* MgCdSeS in #25, biaxial ε_∥ = -2.25%, (001) plane: DFT (PBEsol) (remark: without LO-TO splitting) highest phonon wavenumber at q = 0 (without LO–TO splitting) 275 1/cm
* HgGa₂S₂Se₂ in #5, applied [100]–[010] shear of +1.5%: DFT (PBEsol) energy relative to the unstrained structure 0.492 meV per atom, shear component of the stress tensor 0.443 GPa